DFT results

CoIrAgCu [Pmm2, orthorhombic]
functional: rMS-RPBEl
remark: doubtful: it includes the strain energy of another functional's geometry
energy of formation: 0.29 eV/atom

HfTa₅C₃Ge₃ [P3m1, trigonal]
functional: MACE-MPA-0 (machine-learned potential)
energy of formation: 0.08 eV/atom

Pb2Sn2SSe3 [P4mm]
functional: optB88-vdW
energy of formation: -0.63 eV/atom

Mg₂Al₃GaTe₈ [C2, monoclinic]
functional: DFT (PBEsol)
energy of formation: -0.50 eV/atom

Hf₂RuPdBi₂ [I4̄2d, tetragonal]
functional: AM05
remark: doubtful: it includes the strain energy of another functional's geometry
energy of formation: -0.38 eV/atom

Ni3CuAl4 [Pmmm]
functional: PET-OMat-S (machine-learned potential)
energy of formation: -0.55 eV/atom

MoRhNi₂ [P4/mmm, tetragonal]
functional: DFT-LDA
remark: doubtful: it includes the strain energy of another functional's geometry
energy of formation: -0.05 eV/atom

PdNi₂InSb [P3m1, trigonal]
functional: RPA@r2SCAN
energy of formation: -0.26 eV/atom

K₂CdCl₄ [C2/m, monoclinic]
functional: HSE06 hybrid DFT
remark: doubtful: it includes the strain energy of another functional's geometry
energy of formation: -1.69 eV/atom

YbBi2O4I [P4/mmm]
functional: DFT (PBEsol)
energy of formation: -1.74 eV/atom

RhNiCu₂Al₄ [Imm2, orthorhombic]
functional: HSE06 hybrid DFT
remark: doubtful: it includes the strain energy of another functional's geometry
energy of formation: -0.63 eV/atom

SrCa3Pt2Pd [R-3m], R-3m order with 50% unlike pairs
functional: PET-OMat-S (machine-learned potential)
energy of formation: -0.75 eV/atom